rutile GeO2 (P42/mnm), As on Ge's site next to interstitial H, charge +1, spin 1/2, about C1 symmetry, nucleus: Ge with 6 O at 1.85 to 1.91 Å, 3.41 Å from the atom with the most spin by r²SCAN on HSE06 geometries (remark: this charge is never the stable one) → ⁷³Ge NQCC (eQV_zz/h) 15.8 MHz, net spin within the atom's Voronoi cell 0.006 electrons